Formula & Space group & System & Functional & Remark & Result \\
\hline
InGaSeTe & R3m & - & PBE+D3(BJ) & doubtful & elastic constant C44 12.33 GPa; Poisson's ratio (Hill average) 0.242 \\
cristobalite-like GeSe$_2$(110) surface & I-42d, #122 & slab thickness = 14.3 Å & HSE06@PBE & - & electron affinity 4.4 eV \\